Q³ α-cristobalite SiO2(101) surface (4.9 SiOH nm⁻²), band of the Hf-O stretch of OH bonded to Hf and O (mixed with the skeletal bend at O bonded to Hf and O; one mode per cell) at the reacting site after the step O-HfCl3* + H2O2 → O-HfCl2(OOH)* + HCl (earlier: HfCl4 binds at O-H and loses Cl as HCl), 1.6 nm² cell | r2SCAN+rVV10 (remark: not checked against measurements; the product may have lower forms; less sure, as it couples to atoms that were held) | per-cell infrared absorption intensity for light polarized normal to the surface 0.9 km/mol
a-HfO2 (6.7 OH/nm²), band of the O-H stretch of weakly hydrogen-bonded OH bonded to two Hf (the lower in wavenumber of 2 such; one mode per cell) at the reacting site before the step O-H* + O-HfCl3* → (O)2HfCl2* + HCl (earlier: HfCl4 binds at O-H and loses Cl as HCl), 1.2 nm² cell | rev-vdW-DF2 (remark: not checked against measurements; one small patch, and a learned potential made the glass) | per-cell infrared absorption intensity for light polarized normal to the surface 84 km/mol
H/Si(001)-(2×1) (fully covered apart from the reacting sites), band of the Si-Cl stretch of Cl bonded to Si (one mode per cell) at the reacting site before the step Cl* + H* → HCl(g) (with both atoms from the first of two neighbouring top atoms that aren't dimerised (SiH-Cl and GeH-H); each site atom also has an outer H), 2.4 nm² cell | DFT-PBEsol (remark: not checked against measurements; rough, from few k-points) | IR intensity per cell summed over both in-plane directions 8.6 km/mol
β-Si3N4(0001) covered with NH2 (6.0 nm⁻²) and NH (6.0 nm⁻²), band of the antisymmetric N-H stretch of NH2 bonded to Mo (mixed with the antisymmetric N-H stretch of weakly hydrogen-bonded NH2 bonded to Si; one mode per cell) at the reacting site after the step N-MoF5* + NH3 → N-MoF4(NH2)* + HF (earlier: MoF6 binds at N-H and loses F as HF; one surface proton had also moved), 1.5 nm² cell | DFT-PBEsol (remark: not checked against measurements; the product may have lower forms; rough, from few k-points) | IR intensity per cell summed over both in-plane directions 17 km/mol
surface-hydroxylated α-Al2O3(0001) with bridge-bonded OH at an areal density of 15.3 nm⁻², band of the bend of OH bonded to two Al (mixed with the bend of OH bonded to two Al and Ru; the lower in wavenumber of 2 such; one mode per cell) at the reacting site after the step O-H* + RuCp2 → O-Ru(C5H5)* + CpH, 1.4 nm² cell | DFT-PBEsol (remark: not checked against measurements; the product may have lower forms; less sure, as it couples to atoms that were held; rough, from few k-points) | IR intensity per cell summed over both in-plane directions 22 km/mol
clean Ru(0001), band of the Ru-F stretch of F bonded to Ru and W (mixed with the skeletal bend at W bonded to five F and three Ru; one mode per cell) at the reacting site before the step WF5* → WF4* + F* (earlier: WF6 dissociates at its bond to F), 1.0 nm² cell | DFT-PBEsol (remark: not checked against measurements) | per-cell infrared absorption intensity for light polarized normal to the surface 3.4 km/mol
a-InGaZnO4 (6.9 OH/nm²), band of the symmetric C-H stretch of CH3 bonded to Si (the lower in wavenumber of 2 such; one mode per cell) at the reacting site after the step O-H* + O-SiMe2(NMe2)* → (O)2SiMe2* + HNMe2 (earlier: SiMe2(NMe2)2 binds at O-H and loses NMe2 as HNMe2), 1.2 nm² cell | DFT-PBEsol (remark: not checked against measurements; one small patch, and a learned potential made the glass; the product may have lower forms; rough, from few k-points) | IR intensity per cell summed over both in-plane directions 21 km/mol
clean Al(111), band of the antisymmetric Mo-O stretch of O bonded to Al and Mo (mixed with the Al-O stretch of O bonded to Al and Mo; one mode per cell) at the reacting site after the step MoO2Cl2 → MoO2Cl* + Cl*, 1.1 nm² cell | r2SCAN+rVV10 (remark: not checked against measurements; this method's intensities are noisy here, and weak ones by twofold or more; the product may have lower forms) | per-cell infrared absorption intensity for light polarized normal to the surface 2.0 km/mol
Si0.5Ge0.5(100) with OH bonded to each dimer's Si and H bonded to its Ge, alternating from side to side along the dimer row, band of the Ge-H stretch of GeH bonded to Ge and two Si (one mode per cell) at the reacting site before the step O-H* + MoO2Cl2 → O-MoO2Cl* + HCl, 1.2 nm² cell | r2SCAN+rVV10 (remark: not checked against measurements; one random arrangement of the alloy) | per-cell infrared absorption intensity for light polarized normal to the surface 26 km/mol
clean Mo(110), band of the rock of CH3 bonded to Mo and Si (mixed with the rock of CH3 bonded to Si; the highest in wavenumber of 3 such; one mode per cell) at the reacting site after the step SiHMe3 → SiMe3* + H*, 1.1 nm² cell | DFT-PBEsol (remark: not checked against measurements; the product may have lower forms) | per-cell infrared absorption intensity for light polarized normal to the surface 27 km/mol